DFT results

Formula & Space group & System & Method & Remark & Result \\
\hline
RuPtSn2 & No. 164 & - & DFT (r2SCAN) & - & atomic volume 19.6 Å3/atom \\
CsTi15AlSn4Bi4 & Amm2 & - & r²SCAN+rVV10 & the magnetic order is undecided & maximum local magnetic moment 0.67 μB; volume magnetization μ_0M 0.03 T; absolute spin polarisation at the Fermi level 21 % \\
Cu2TiAl & No. 225 & (1 1 0) surface plane & DFT (r2SCAN) & - & electron work function 4.62 eV \\
FeNiSb & F-43m & - & DFT (r2SCAN) & - & atomic volume 16.5 Å3/atom \\